paralammerite (Cu<sub>3</sub>(AsO<sub>4</sub>)<sub>2</sub>) by r2SCAN+U => calculated electronic band gap 2.26 eV
C<sub>20</sub>H<sub>8</sub>F<sub>6</sub>O<sub>6</sub> (P-1) by r2SCAN+rVV10 => calculated electronic band gap 3.76 eV
beta-YF3-type YbF<sub>3</sub> by DFT-HSE06 => calculated electronic band gap 6.34 eV
Ba<sub>2</sub>MnSe<sub>4</sub> (Pnma) by r2SCAN+rVV10 => calculated electronic band gap 0.00 eV
Cs<sub>2</sub>USb<sub>2</sub>S<sub>6</sub> (C2/m) by DFT-HSE06 => calculated electronic band gap 1.69 eV
Ra<sub>2</sub>Sn (Fm-3m) by DFT-HSE06 => calculated electronic band gap 0.22 eV
Cs<sub>2</sub>Pm<sub>2</sub>PuS<sub>6</sub> (C2/m) by DFT-HSE06 (remark: 4f levels left out) => calculated electronic band gap 2.18 eV
RbTbS<sub>2</sub> (R-3m) by DFT-HSE06 (remark: 4f levels left out) => calculated electronic band gap 3.17 eV
BaCo2(PO4)2 (R-3) by DFT-HSE06 => calculated electronic band gap 3.95 eV
Mn<sub>2</sub>Hf<sub>3</sub>S<sub>8</sub> (C2/m) by DFT-HSE06 => calculated electronic band gap 1.62 eV
Ba<sub>3</sub>Bi<sub>2</sub>PuO<sub>9</sub> (P-3m1) by DFT-r2SCAN => calculated electronic band gap 0.20 eV
Li3ErSb2 (P-3m1) by DFT-HSE06 (remark: 4f levels left out) => calculated electronic band gap 0.16 eV
Ni<sub>3</sub>Pd<sub>2</sub>Pt<sub>3</sub> (C2/m) by DFT-HSE06 => calculated electronic band gap 0.00 eV
Fe<sub>2</sub>Ni<sub>8</sub>As (C2/m) by DFT-r2SCAN => calculated electronic band gap 0.00 eV
ErYCl<sub>3</sub> (C2/m) by DFT-HSE06 (remark: 4f levels left out) => calculated electronic band gap 1.27 eV
Sr<sub>8</sub>Mg<sub>3</sub>FeMo<sub>4</sub>O<sub>24</sub> (C2/m) by r2SCAN+U => calculated electronic band gap 0.81 eV